DFT results

HSE06 hybrid DFT run on Cu3AsSe4 [I-42m], Ge substituting for Cu (site 2 of 2), 1 in 12 (remark: doubtful: the run may have ended in a false, metastable or unconverged electronic or spin state) finished: near-Fermi-level density of states (DOS, window half-width ≈ 0.4 eV) = 0.252 states/eV per atom
DFT (PBEsol) run on Cr2Rh3 [I4/mmm], neutral He_i defect, supercell of 25 atoms finished: near-Fermi-level density of states (DOS, window half-width ≈ 0.4 eV) = 0.998 states/eV per atom